Computed values

formula  space group  case  functional  calculated energy band gap [eV]  experiment
In3GaTe4  P-1  -  rev-vdW-DF2  0.00  -
AlSb  R-3m  sheet, 2 layers  r²SCAN+D3(BJ)  0.00  bulk AlSb (phase not stated): band gap = 1.6 eV (indirect, conduction minimum near X)
platinum digermanide  Pnnm  (010) slab, 9.3 Å thick layer  DFT (PBEsol)  0.00  bulk PtGe2 (Pnnm): band gap = 0 eV (metallic, no gap)
SnZnSe$_{2}$  R3m  -  PBE+D3(BJ)  0.44  -